DFT (r2SCAN) predicts that intermetallic ThPd5 (P6/mmm) has a shear modulus G of 51 GPa and a Young's modulus E of 137 GPa.
DFT (r2SCAN) gives Hf2(CN2)N2 (P-3m1) a shear modulus G of 32 GPa and a Young's modulus E of 89 GPa.
DFT (r2SCAN) predicts that the lead hafnium zirconium oxide Pb5Hf4ZrO15 (R3c) has a shear modulus G of 62 GPa and a Young's modulus E of 152 GPa.
r²SCAN+rVV10 gives Bi2Hg3OF10 (P1) a shear modulus G of 22 GPa and a Young's modulus E of 60 GPa.
DFT (r2SCAN) gives intermetallic SrAuAl (P-6m2) a shear modulus G of 19 GPa and a Young's modulus E of 51 GPa.
DFT (r2SCAN) predicts that NaSrPaZrO6 (R3) has a shear modulus G of 40 GPa and a Young's modulus E of 103 GPa.
r²SCAN+U predicts that the lithium nickel molybdenum oxide Li2Ni2Mo3O12 (Pnma) has a shear modulus G of 36 GPa and a Young's modulus E of 92 GPa.
DFT (r2SCAN) predicts that the magnesium indium fluoride MgInF3 (Pm-3m) has a shear modulus G of 39 GPa and a Young's modulus E of 100 GPa.
r²SCAN+rVV10 predicts that LiAl5Sb5I (Pmn21) has a shear modulus G of 23 GPa and a Young's modulus E of 58 GPa.
DFT (r2SCAN) predicts that the copper oxide Cu5O (I4/mmm) has a shear modulus G of 33 GPa and a Young's modulus E of 87 GPa.
r²SCAN+U predicts that KMnO2 (Cmcm) has a shear modulus G of 20 GPa and a Young's modulus E of 51 GPa.
r²SCAN+U gives Ac4Co3MoO12 (P21/c) a shear modulus G of 57 GPa and a Young's modulus E of 149 GPa.
DFT (r2SCAN) gives PbAs4O12 (R-3) a shear modulus G of 37 GPa and a Young's modulus E of 92 GPa.
DFT (r2SCAN) predicts that the strontium rhodium germanide SrRh2Ge2 (I4/mmm) has a shear modulus G of 60 GPa and a Young's modulus E of 147 GPa.
DFT (r2SCAN) predicts that the lithium zirconium nitride Li17Zr9N17 (P3m1) has a shear modulus G of 107 GPa and a Young's modulus E of 254 GPa.
r²SCAN+U+rVV10 gives the lead manganese oxide PbMn4O9 (C2/m) a shear modulus G of 34 GPa and a Young's modulus E of 86 GPa.